Calculated properties

1. LiYS2 (R3m, No. 160): PET-OMat-S (machine-learned potential) (remark: doubtful: the cell is unstable against strain in DFT) elastic constant C11 99.52 GPa, elastic constant C12 28.14 GPa, elastic constant C13 9.13 GPa, elastic constant C33 85.80 GPa, elastic constant C44 -32.43 GPa